DFT results

Task: estimate the HSE06 result for cubic Eu2FeH6 in Fm-3m (+1% biaxial strain in the (001) plane).
Answer: largest spin moment on one atom 6.883 μB, energy relative to the unstrained cell 0.938 meV/atom and mean in-plane stress, positive in tension 1.381 GPa